Calculated properties

amorphous InGaO_x (In/Ga = 2/1), In atom (bonded to 7 O at 2.17 to 2.39 Å), pristine, quenched model 5 by LAK on r²SCAN geometries (remark: such values missed their lab check, which had only other elements; a learned potential made the glass) → ¹¹⁵In quadrupolar coupling constant C_Q 136 MHz
dissociation step *CHC(C)NCCHN → *CHC(C)N + *CCHN on the (110) facet of CoSi2 terminated by both Co and Si by rev-vdW-DF2 (remark: this method missed its lab check) → forward barrier E_a,fwd, referenced to the adsorbed reactant 0.82 eV
monoclinic ZrO2 in P21/c, Sr on Zr's site, net spin 0 μB at charge 0 and 1 μB at charge -1, in a metastable form at charge 0 by r²SCAN (remark: one charge is never the lowest (negative U); this method missed its lab check) → E(-/0) - E_VBM 0.32 eV, E_CBM - E(-/0) 3.83 eV
reaction Si2H6* + Cl* → SiH3SiH2* + HCl* on Si-terminated Mo3Si(110) precovered with 8.9 Cl per nm², A = 1.35 nm² by RPBE//rev-vdW-DF2 (remark: the barrier may be too high, as the path starts above the reactants' lowest state; the surface itself rearranges; the layer rearranges into a higher form than its reference, and a lower one may exist; the clean surface was searched harder than the layer; it binds differently on the clean surface) → ΔΔE_TS (covered − clean, each vs. gas phase) 4.62 eV
MgZnO2:Cl (space group Pmc2₁) with Cl substituting 3.12% of O, [Cl_O] = 1.3×10²¹ cm⁻³, ordered alloy, periodic array of neutral dopants, site beside 2 Mg and 2 Zn, at the undoped r2SCAN lattice, site symmetry m by r²SCAN (remark: not checked against measurements; another form is close in energy, and other methods may prefer it) → strain along the a lattice vector with the cell unconstrained 0.746 %, relaxed-cell strain along b 0.935 %, lattice strain Δc/c₀ at zero stress 0.645 %, dopant-induced linear strain normalized to dopant density 5.86 Å^3, calculated ΔE_g from dopant-induced strain only -0.073 eV
a-HfO2/a-In2O3 stack, O atom (bonded to 1 H at 1.05 Å, 2 Hf at 2.15 Å and 1 In at 2.26 Å; bonded to the added H; 1.7 Å into the amorphous HfO2 from the interface) at Al on In's site with added H (charge +1; 1.0 Å into the amorphous HfO2 from the interface) in a stack by HSE06 ΔSCF (remark: atoms' shifts narrowly missed their lab check; one small model of the interface; includes this model's interface dipole) → oxygen 1s binding energy minus its average over the interior of the amorphous In2O3 lacking the defect 1.17 eV
MgO in Fm-3m, N on O's site next to a vacancy of Mg, charge 0, spin 1/2, about Cs symmetry, nucleus: Mg with 5 O at 1.96 to 2.14 Å and 1 N at 2.10 Å, 2.1 Å from the atom with the most spin by PBEsol on HSE06 geometries (remark: this charge is never the stable one; the isotropic part lacks core polarization) → isotropic HFCC of magnesium-25 2.67 MHz, anisotropic ²⁵Mg hyperfine coupling constant b (A∥ = a + 2b) -1.17 MHz
the reaction TaF* → Ta* + F* on Al-terminated Al3Ta(110) precovered with 9.3 C per nm², 1.4 nm² cell by harmonic transition-state theory on RPBE//rev-vdW-DF2 (remark: the surface itself rearranges; the layer rearranges into a lower form than its reference; an adsorbed state may be short-lived; the layer has a lower arrangement that the search missed; the barrier may be too high, as the path starts above the reactants' lowest state; the saddle has no imaginary mode on a rigid slab; counts from the reactant's rearranged layer; the top may be too high, as its layer is in a higher form than the reactant's; the search may have missed a lower arrangement of the layer; may include a further rebuilding of the surface; the barrier may be too low, as DFT didn't follow the whole path) → log₁₀ of the forward rate constant k_f (s⁻¹) at 200 °C -5.6, log₁₀ of the forward rate constant k_f (s⁻¹) at 300 °C -2.5, log₁₀ of the forward rate constant k_f (s⁻¹) at 400 °C -0.3